Calculated properties

* MgCdGe2As4 (space group I-4), at 2 GPa: DFT-HSE06 a 5.920 Å, length of lattice vector c 11.07 Å, theoretical density 4.981 g/cm3, average nearest-neighbour interatomic distance 2.465 Å, shortest As nearest-neighbour distance 2.418 Å, maximum distance from As to its first-shell neighbors 2.629 Å
* monoclinic IrSiSe (space group P2$_{1}$/c, monoclinic): DFT-r2SCAN effective mass of electrons 0.41 m_0
* tetragonal KCaSb (space group P4/nmm, tetragonal): PET-MAD-S 1.6 (machine-learned potential) G$_{VRH}$ 10.98 GPa, aggregate Young's modulus Y (VRH) 27.76 GPa, elastic constant C$_{11}$ 41.95 GPa, elastic constant C$_{12}$ 2.13 GPa, elastic constant C$_{13}$ 14.09 GPa, elastic constant C$_{33}$ 31.78 GPa
* tetragonal Ba$_{2}$AgAsO$_{6}$ (space group I4/m, tetragonal): DFT-r2SCAN E$_{f}$ -1.79 eV/atom
* cinnabar-type HgSe (space group P3$_{2}$21, trigonal): sX-LDA calculated bandgap 1.31 eV [lab value: HgSe (F-43m): band gap 0.0 eV (zero-gap material)]
* cubic ScCu$_{5}$ (space group F-43m, cubic): WC (remark: doubtful: it includes the strain energy of another functional's geometry) E$_{f}$ -0.17 eV/atom
* cubic MgTiF$_{6}$ (space group Fm-3m, cubic): PET-MAD-S 1.6+D3(BJ) (machine-learned potential) lowest zone-center optical phonon frequency (negative if imaginary) -36.50 1/cm
* orthorhombic LaAuS$_{2}$ (space group Pnnm, orthorhombic): r²SCAN+D3(BJ) calculated smallest valence-to-conduction band gap at the same k-point 1.977 eV
* tetragonal Cu$_{2}$InBS$_{4}$ (space group I-4, tetragonal): DFT-PBEsol E$_{f}$ -0.44 eV/atom
* cubic ZrCu$_{2}$Ge (space group Fm-3m, cubic): DFT (LDA) E$_{f}$ -0.17 eV/atom
* monoclinic Au$_{4}$SnPbSb$_{4}$ (space group C2/m, monoclinic): AM05 (remark: doubtful: it includes the strain energy of another functional's geometry) mixing energy relative to Au$_{2}$SnSb$_{2}$ and Au$_{2}$PbSb$_{2}$ in the R-3m structure 0.923 meV atom⁻¹
* Ti2TaW2N5 (space group P3m1): DFT-PBEsol E$_{f}$ -1.08 eV/atom
* Na3LiSr2O4 (space group Cm), -1% biaxial strain in the (100) plane: DFT-HSE06 calculated smallest valence-to-conduction band gap at the same k-point 4.416 eV
* tetragonal Li$_{2}$CaTiO$_{4}$ (space group I-42m, tetragonal): MACE-MPA-0 (machine-learned potential) bulk elastic modulus 70 GPa
* epsilon-Ti2N (space group P42/mnm), +0.75% uniaxial strain along [110]: DFT-r2SCAN near-Fermi-level density of states (DOS, window half-width ≈ 0.2 eV) 0.460 states/eV per atom, strain-induced change in total energy 0.831 meV atom⁻¹, uniaxial stress σ (positive in tension) 2.813 GPa
* sudovikovite (PtSe$_{2}$), ε_[11-20] = +1%, uniaxial: HSE06+D3(BJ) (remark: doubtful: it relaxed to a cell whose proportions differ from the given one's by over 8%) calculated bandgap 0.00 eV [lab value: PtSe2 (1T, P-3m1): band gap 0.62 eV (film, bilayer, scanning tunneling spectroscopy)]
* monoclinic CuHgInTe$_{3}$ (space group Cm, monoclinic): SCAN+rVV10 (remark: doubtful: it includes the strain energy of another functional's geometry) E$_{f}$ -0.23 eV/atom
* tetragonal YZn$_{2}$Al$_{2}$ (space group I4/mmm, tetragonal): r²SCAN+rVV10 E$_{f}$ -0.47 eV/atom
* BaCaPd (space group P21/m): DFT-r2SCAN lowest zone-center optical phonon frequency (negative if imaginary) 56.59 1/cm
* trigonal Hg$_{4}$Zn$_{2}$S$_{3}$Se$_{3}$ (space group P3m1, trigonal): MACE-MPA-0 (machine-learned potential) elastic constant C$_{44}$ 12.76 GPa, polycrystalline Poisson's ratio ν (Hill average) 0.356, polycrystalline longitudinal sound velocity 3.145 km/s, transverse sound velocity v$_{t}$ of the polycrystalline aggregate 1.487 km/s, elastic Debye temperature θ$_{D}$ 167.1 K
* Ru4CuPtAl6 (space group C2/m): rev-vdW-DF2 near-Fermi-level density of states (DOS, window half-width ≈ 0.4 eV) 0.214 states/eV per atom
* rhombohedral Li$_{2}$BaMg$_{2}$Ga$_{2}$ (space group R-3m, rhombohedral): DFT-PBEsol ρ(300 K) 47.1 μΩ-cm
* rhombohedral In$_{3}$Al$_{2}$N$_{3}$P$_{2}$ (space group R3m, rhombohedral): DFT-r2SCAN E$_{f}$ -0.37 eV/atom
* orthorhombic K$_{2}$MgH$_{3}$F (space group Immm, orthorhombic), biaxially strained by +2% in the (001) plane: HSE06+BSE ground-state direct-exciton binding energy 0.880 eV, E$_{X}$ (lowest bright state) 4.095 eV, refractive index at 589 nm including excitonic effects 1.876
* trigonal HfNb$_{2}$VN$_{4}$ (space group P3m1, trigonal): DFT-r2SCAN a 2.965 Å, length of lattice vector c 10.90 Å, theoretical density 9.428 g/cm3, average nearest-neighbour interatomic distance 2.168 Å
* ZrAsP (space group P4/nmm): OFR2 near-Fermi-level density of states (DOS, window half-width ≈ 0.2 eV) 0.363 states/eV per atom
* hexagonal BaNi$_{3}$Cu$_{2}$ (space group P6/mmm, hexagonal): DFT-HSE06 (remark: without LO-TO splitting) ω$_{max}$(Γ) 257 1/cm
* orthorhombic Cs$_{2}$La$_{2}$ZnCdTe$_{6}$ (space group Amm2, orthorhombic): SevenNet-l3i5 (machine-learned potential) E$_{f}$ -1.18 eV/atom
* ScZrZn (space group P4/nmm), on the lattice of ScZrAl: DFT-HSE06 near-Fermi-level density of states (DOS, window half-width ≈ 0.2 eV) 0.603 states/eV per atom
* ZrNb3C2N2 (space group P3m1): DFT-r2SCAN ρ(300 K) 93.0 μΩ-cm
* orthorhombic Ti$_{6}$HfNb$_{2}$In$_{3}$ (space group Cmmm, orthorhombic), biaxially strained by +1.2% in the (001) plane: DFT-r2SCAN near-Fermi-level density of states (DOS, window half-width ≈ 0.4 eV) 1.111 states/eV per atom, strain-induced change in total energy 2.276 meV atom⁻¹, mean biaxial stress (tension positive) 1.616 GPa
* tetragonal Pt$_{3}$Ni$_{2}$Au (space group P4/mmm, tetragonal): SevenNet-0 (machine-learned potential) (remark: without LO-TO splitting) ω$_{max}$(Γ) 221 1/cm